r²SCAN+rVV10 run on Ta24.6Zr4.7O70.8 glass (remark: a learned potential made the glass) finished: harmonic phonon specific heat at 500 K = 0.366 kJ/(kg K), harmonic phonon specific heat at 600 K = 0.379 kJ/(kg K)
r²SCAN+rVV10 run on amorphous Zn54Ge30W16 oxide (remark: a learned potential made the glass) finished: harmonic phonon specific heat at 500 K = 0.513 kJ/(kg K), harmonic phonon specific heat at 600 K = 0.531 kJ/(kg K)
r²SCAN+rVV10 run on arsenic-antimony-selenium-sulfur glass (11 at.% As, 17 at.% Sb, 61 at.% Se and 11 at.% S) (remark: a learned potential made the glass) finished: harmonic phonon specific heat at 100 K = 0.221 kJ/(kg K), harmonic phonon specific heat at 150 K = 0.260 kJ/(kg K), harmonic phonon specific heat at 200 K = 0.278 kJ/(kg K), harmonic phonon specific heat at 250 K = 0.289 kJ/(kg K), harmonic phonon specific heat at 300 K = 0.294 kJ/(kg K), harmonic phonon specific heat at 400 K = 0.301 kJ/(kg K)
r²SCAN+rVV10 run on Zr17.9Bi10.5Ti6.7O64.9 glass (remark: a learned potential made the glass) finished: harmonic phonon specific heat at 500 K = 0.434 kJ/(kg K), harmonic phonon specific heat at 600 K = 0.447 kJ/(kg K)
r²SCAN+rVV10 run on Hf19.2Si19.2O30.8N30.8 glass (remark: a learned potential made the glass) finished: harmonic phonon specific heat at 500 K = 0.424 kJ/(kg K), harmonic phonon specific heat at 600 K = 0.446 kJ/(kg K)
r²SCAN+rVV10 run on Zn16.3In11.1Sn9.5W2.8O60.3 glass (remark: a learned potential made the glass) finished: harmonic phonon specific heat at 100 K = 0.182 kJ/(kg K), harmonic phonon specific heat at 150 K = 0.259 kJ/(kg K), harmonic phonon specific heat at 200 K = 0.318 kJ/(kg K), harmonic phonon specific heat at 250 K = 0.362 kJ/(kg K), harmonic phonon specific heat at 300 K = 0.393 kJ/(kg K), harmonic phonon specific heat at 400 K = 0.433 kJ/(kg K)
r²SCAN+rVV10 run on arsenic-tellurium-selenium glass (37 at.% As, 29 at.% Te and 34 at.% Se) (remark: a learned potential made the glass) finished: harmonic phonon specific heat at 100 K = 0.203 kJ/(kg K), harmonic phonon specific heat at 150 K = 0.235 kJ/(kg K), harmonic phonon specific heat at 200 K = 0.249 kJ/(kg K), harmonic phonon specific heat at 250 K = 0.257 kJ/(kg K), harmonic phonon specific heat at 300 K = 0.262 kJ/(kg K), harmonic phonon specific heat at 400 K = 0.266 kJ/(kg K)
r²SCAN+rVV10 run on Hf21.6La10.4Si3Ba2.2O53.9N8.8 glass (remark: a learned potential made the glass) finished: harmonic phonon specific heat at 500 K = 0.335 kJ/(kg K), harmonic phonon specific heat at 600 K = 0.346 kJ/(kg K)
r2SCAN meta-GGA run on glassy iron-cobalt-tantalum-boron (56 at.% Fe, 20 at.% Co, 8 at.% Ta and 16 at.% B) (remark: a learned potential made the glass) finished: harmonic phonon specific heat at 500 K = 0.400 kJ/(kg K), harmonic phonon specific heat at 600 K = 0.406 kJ/(kg K)
r²SCAN+rVV10 run on germanium-antimony-tellurium-sulfur glass (5 at.% Ge, 8 at.% Sb, 37 at.% Te and 50 at.% S) (remark: a learned potential made the glass) finished: harmonic phonon specific heat at 500 K = 0.317 kJ/(kg K), harmonic phonon specific heat at 600 K = 0.319 kJ/(kg K)
r²SCAN+rVV10 run on germanium-arsenic-tellurium glass (48 at.% Ge, 13 at.% As and 39 at.% Te) (remark: a learned potential made the glass) finished: harmonic phonon specific heat at 500 K = 0.261 kJ/(kg K), harmonic phonon specific heat at 600 K = 0.262 kJ/(kg K)
r²SCAN+rVV10 run on Si25.9Ca11.1O63 glass (remark: a learned potential made the glass) finished: harmonic phonon specific heat at 100 K = 0.288 kJ/(kg K), harmonic phonon specific heat at 150 K = 0.439 kJ/(kg K), harmonic phonon specific heat at 200 K = 0.559 kJ/(kg K), harmonic phonon specific heat at 250 K = 0.656 kJ/(kg K), harmonic phonon specific heat at 300 K = 0.734 kJ/(kg K), harmonic phonon specific heat at 400 K = 0.852 kJ/(kg K)